First-principles data

compound, symmetry, system, functional, remark, result
diniobium nitride (Nb2N), P-31m, "V_N–C complex, energetically most favorable N site, C adjacent to 6 Nb", r²SCAN, -, shortest C-Nb distance 2.19 Å; distance of C from the nearest ideal N site (a vacated one) 0.00 Å
m-zirconia, -, "Y_Zr–Y_Zr, charge -1, spin 1/2, about C1 symmetry, nucleus: O with 2 Zr at 2.00 to 2.14 Å and 1 Y at 2.18 Å, 2.87 Å from the atom with the most spin", r²SCAN on HSE06 geometries, this charge is never the stable one; in a test radical the isotropic part was over 25% off the all-electron value, isotropic ¹⁷O hyperfine coupling a -9.75 MHz; axial ¹⁷O hyperfine coupling b (A∥ = a + 2b) -8.35 MHz
amorphous ternary oxide containing indium and zinc in a mole ratio of 1 to 3, -, "In atom (bonded to 6 O; 3.34 Å from the defect) at an O vacancy with one H 2.1 Å away (charge -1; as H on metal; the missing O was bonded to 2 In and 2 Zn; the metals nearest to the vacant site are Zn at 1.7 Å, In at 2.0 Å, Zn at 2.3 Å, In at 2.6 Å and Zn at 2.6 Å)", HSE06 on r²SCAN geometries, "such values missed their lab check, which had only other elements; a learned potential made the glass; it may ionize in a larger cell; metals trap two of the electrons, and in HSE06 such forms are almost never as stable as charge +1", quadrupole coupling C_Q of ¹¹⁵In 139 MHz
F-terminated bixbyite In2O3(111) (3.4 F nm⁻²), -, "reaction In* + F* + NH3(g) → In(NH2)* + HF(g) at a top In atom (originally bonded to 3 O and 3 F), surface unit cell of 1.78 nm²", HSE06-D3(BJ)//r²SCAN+rVV10, not checked against measurements, reaction energy of the ligand's uptake 0.44 eV
bilayer of H-WSeTe (Se-W-Te from the bottom) on H-WSeTe (Te-W-Se from the bottom) in AbA BcB stacking, -, "stacking listed bottom to top, anions in uppercase", optB86b-vdW, not checked against measurements; sensitive to the choice of valence shells, interlayer spacing between the facing atomic planes 3.115 Å
amorphous ternary oxide containing gallium and zinc in a mole ratio of 2 to 1, -, O atom (of those within 4 Å) whose 1s level changes most at an O vacancy (charge +2), LAK with a full core hole on r²SCAN geometries, such values missed their lab check; a learned potential made the glass; some sites include a lasting rearrangement of the glass, "scatter (1σ) of the shift of the centroid of the O K-edge absorption (over 34 sites) 0.32 eV; shift of the centroid of the O K-edge absorption (relative to the same atom without the defect, mean over the 14 sites where it's bonded to 2 Ga and 1 Zn) -0.09 eV; shift of the centroid of the O K-edge absorption (relative to the same atom without the defect, mean over the 3 sites where it's bonded to 2 Ga and 2 Zn) -0.12 eV; shift of the centroid of the O K-edge absorption (relative to the same atom without the defect, mean over the 9 sites where it's bonded to 3 Ga) -0.27 eV; shift of the centroid of the O K-edge absorption (relative to the same atom without the defect, mean over the 3 sites where it's bonded to 3 Ga and 1 Zn) 0.05 eV; shift of the centroid of the O K-edge absorption (relative to the same atom without the defect, mean over the 3 sites where it's bonded to 1 Ga and 3 Zn) -0.49 eV"
trimolybdenum silicide (Mo3Si), Pm-3n, "vacancy-mediated migration of Zr, substituting for Mo, as a complex with a vacant Mo site", RPBE on r²SCAN geometries, the same calculation in r2SCAN missed its lab check, activation energy of diffusion at a fixed vacancy concentration 2.80 eV
"La,Nb co-doped antipolar orthorhombic Pbca HfO2 with 6.25% La and 6.25% Nb on the cation sites", -, "-2% biaxial strain relative to the polar phase's (001) plane, lowest-energy orientation for this phase, one Hf28La2Nb2O64 SQS cell", HSE06 on r²SCAN+rVV10 geometries, not checked against measurements, energy relative to the polar Pca21 film -47.8 meV per formula unit
"amorphous mixed oxide of indium, gallium and zinc in the atomic proportions 1:4:1", -, "Ga atom (bonded to 4 O at 1.81 to 1.92 Å) (the higher in coupling of 2 such), melt-quench model no. 3, without defects", LAK on r²SCAN geometries, such values missed their lab check; a learned potential made the glass, quadrupole coupling C_Q of ⁷¹Ga 25.8 MHz
clean Au(111), -, "ordered monolayer of the amine C4H11N (R-NH2 → RNH2*, R = butyl), surface density 3.92 molecules per nm², 2 in each cell", rev-vdW-DF2, not checked against measurements; without the herringbone reconstruction, work function of the uncoated surface 5.49 eV
gaseous GaMe(NH3), -, name: ammine(methyl)gallium, binary-encounter-Bethe (BEB) theory on G0W0 levels//ωB97X-D3(BJ), not checked against measurements, total electron-impact ionization cross section at 8 eV 0.364 Å²; total electron-impact ionization cross section at 10 eV 1.06 Å²; total electron-impact ionization cross section at 12 eV 1.76 Å²; total electron-impact ionization cross section at 15 eV 3.12 Å²; total electron-impact ionization cross section at 20 eV 5.36 Å²; total electron-impact ionization cross section at 30 eV 8.38 Å²
alpha-quartz silica, -, "Ga_Si–Sn_Si, charge 0, spin 1/2, about C1 symmetry, nucleus: Si with 4 O at 1.60 to 1.62 Å, 3.79 Å from the atom with the most spin", r²SCAN on HSE06 geometries, the isotropic part lacks core polarization, isotropic ²⁹Si hyperfine coupling a 7.09 MHz; axial ²⁹Si hyperfine coupling b (A∥ = a + 2b) -0.44 MHz